Calculated properties

* tetragonal AgHg₂InS₄ (I4̄2m), neutral vacant Hg site, 32-atom supercell: HSE06 computed width of the largest electronic gap close to E_F 1.120 eV, computed occupied-unoccupied gap 0.000 eV
* tetragonal ScCu₅Sn₂ (P4/mmm), neutral vacant Sn site (12-fold site), 32-atom supercell: HSE06 near-Fermi-level density of states (DOS, window half-width ≈ 0.4 eV) 0.274 states/eV per atom
* Na2ZnPH (P21/m), (100) surface, 6.0 Å film: LDA computed lowest direct bandgap 1.314 eV
* Ta2MoGa (P4/mmm), (110) surface, 7.0 Å film: PBEsol surface energy per unit area 2.24 J m-2
* (110)-oriented tetragonal Co₃GaAl₂ surface (P4/mmm), 8.0 Å thin film: HSE06 near-Fermi-level density of states (DOS, window half-width ≈ 0.2 eV) 0.329 states/eV per atom
* orthorhombic BaCu₃O₄ (Cmmm), Al-for-Cu substitution (site 2 of 2), 1 in every 12 substituted: r2SCAN (remark: doubtful) total magnetic moment per cell 3.675 μB
* (100)-oriented orthorhombic BaPtNiAl₅ surface (Imm2), 10.3 Å thin film: mBEEF (remark: doubtful: it includes the strain energy of another functional's geometry) surface energy per unit area 1.28 J m-2
* rhombohedral diantimony tritelluride, Be-for-Sb substitution, 1 in every 14 substituted: PET-OMat-S+D3(BJ) (machine-learned potential) ΔE_sub 0.52 eV
* Sr2AuZn4Sn3 (C222), Cd substituting for Zn (site 2 of 3), 1 in 12: r2SCAN near-Fermi-level density of states (DOS, window half-width ≈ 0.4 eV) 0.310 states/eV per atom
* rhombohedral Mg₃WO₆ (R3̄): PBEsol Hill shear modulus 68.53 GPa, E_VRH 176.8 GPa, c11 244.6 GPa, c12 96.26 GPa
* tetragonal Cs₂NbSBr₅ (I4mm), neutral vacant Br site (site 1 of 2), 36-atom supercell: LDA (remark: doubtful: the moment doesn't fit the electron count, so bands are partly filled on this k-mesh) total magnetic moment per cell 0.778 μB, largest local spin magnetic moment μ_spin 0.421 μB
* Sr2HfS4 (Pbam), (100) surface, 14.6 Å film: HSE06 surface energy per unit area 0.83 J m-2
* orthorhombic Ba₂Sc₂O₅ (Ima2), neutral vacant O site (6-fold site), 36-atom supercell: r2SCAN (remark: doubtful) computed width of the largest electronic gap close to E_F 1.792 eV, computed occupied-unoccupied gap 0.102 eV
* InGaTe2 (I4/mcm), (101) surface, 5.2 Å film: MGGAC ionization potential 4.95 eV
* trigonal EuMg₂Sb₂ (P3̄m1): r2SCAN near-Fermi-level density of states (DOS, window half-width ≈ 0.4 eV) 1.244 states/eV per atom, spin polarization near the Fermi level 98.48 %, largest local spin magnetic moment μ_spin 6.578 μB
* tetragonal AgAlSiSe₄ (I4̄), Mn-for-Ag substitution, 1 in every 5 substituted: HISS computed width of the largest electronic gap close to E_F 2.691 eV, computed occupied-unoccupied gap 0.488 eV, total magnetic moment per cell 4 μB, largest local spin magnetic moment μ_spin 4.066 μB